Simulation summary

We ran r2SCAN+rVV10 on NaHg2O2Cl in Cccm, No. 66 and found that its volumetric mass density is 7.00 g cm⁻³ and its E_coh per atom is 2.59 eV/atom. When CsAuI2Cl in I4/mmm is calculated with HSE06 hybrid DFT, the theoretical E_gap is 1.0 eV. When NdFeNi3B in P6/mmm, No. 191 (double counting: fixed, kelvin: 600) is calculated with PBEsol+DMFT at 600 K with a fixed double counting (remark: 4f levels left out), the magnetic-ion PDOS normalized to the total DOS at the poorer DMFT gap edge (0 when the gap is absent or determined by a wide band) is 0.0 %. We ran r2SCAN+rVV10 on SrCdI4 in C2/m, No. 12 and found that its magnetic moment per atom is 0.0 μ_B/atom. When Ba2PbO4 (I4/mmm) is measured, the density is 7.34 g/cm³ (tetragonal). When Ruddlesden-Popper barium orthoplumbate is calculated with r2SCAN+rVV10, the volumetric mass density is 7.39 g cm⁻³, the energy above the lowest-energy combination of other phases is -21 meV per atom and the E_coh per atom is 5.00 eV/atom. As measured, CuCN (phase not stated) has a refractive index of 1.8 (at 589 nm, middle principal value). We ran HSE06, on the structure from r2SCAN, of the electrons alone on HT-copper(I) cyanide in R3m, No. 160 and found that its index of refraction calculated with HSE06 is 1.812 and its birefringence at the HSE06 level is 0.492. We ran DD-r2SCANH with spin-orbit coupling on Mg2NbN3 in Cmc21, No. 36 and found that its theoretical E_gap is 4.4 eV. When NpMnB4 in Pbam, No. 55 is calculated with r2SCAN meta-GGA, the magnetic moment per atom is 0.0 μ_B/atom. In the lab, Cs3Bi (Fm-3m) shows a density of 4.92 g/cm³ (β). When cesium bismuthide in Fm-3m, No. 225 is calculated with r2SCAN meta-GGA, the volumetric mass density is 4.91 g cm⁻³, the energy above the lowest-energy combination of other phases is -95 meV per atom and the E_coh per atom is 1.58 eV/atom. When lutetium carbodiimide in P6/mmm, No. 191 is calculated with DFT (PBE), the volumetric mass density is 4.14 g cm⁻³ and the E_coh per atom is 6.52 eV/atom. When strontium hydroxide in Pnma, No. 62 is calculated with r2SCAN+rVV10, the volumetric mass density is 3.55 g cm⁻³, the energy above the lowest-energy combination of other phases is -55 meV per atom and the E_coh per atom is 4.48 eV/atom. When K2HgTe in Fm-3m is calculated with r2SCAN meta-GGA, the volumetric mass density is 4.73 g cm⁻³, the energy above the lowest-energy combination of other phases is 6 meV per atom and the E_coh per atom is 2.02 eV/atom. When NaCrF3 perovskite in P-1 is calculated with r2SCAN meta-GGA, the max. atomic moment is 3.08 Bohr magnetons, the μ_0M is 0.00 T and the FM stabilisation energy against the most favourable competing order is -1 meV per magnetic atom. We ran r2SCAN meta-GGA on Rb2BiO3 in C2 and found that its magnetic moment per atom is 0.0 μ_B/atom. When TaI2Cl3 in Pmmn, No. 59 is calculated with r2SCAN+D4, the volumetric mass density is 3.93 g cm⁻³ and the energy above the lowest-energy combination of other phases is 46 meV per atom. When VBeSi in P63/mmc is calculated with r2SCAN meta-GGA, the shear modulus is 98.8 GPa and the elastic modulus (E) is 248 GPa.